DFT results

Calculations on SnReS3Se (space group P3m1) (biaxially strained by -0.75% in the (0001) plane) with PBE+D3(BJ) yield a lattice parameter a of 3.420 angstrom, a c-axis length of 23.77 angstrom, a volumetric mass density of 6.623 g/cc, a mean distance to the closest neighbouring atom of 2.512 angstrom, a shortest S nearest-neighbour distance of 2.409 angstrom and a maximum distance from S to its first-shell neighbors of 2.579 angstrom.